Calculated properties

Formula; System; Functional; Remark; a [Å]; b-axis lattice constant [Å]; Unit cell parameter c [Å]; Volume per formula unit [Å³]; Average cation–anion–cation bond angle between linked octahedra [degrees]
perovskite SrTiO3 with 1 V_Sr + 1 V_O per 8 f.u.; lowest arrangement found, stress-free, space group Cm, pseudocubic axes a ≤ b ≤ c; DFT-PBEsol; not checked against measurements; 3.884; 3.884; 3.887; 58.63; 169.2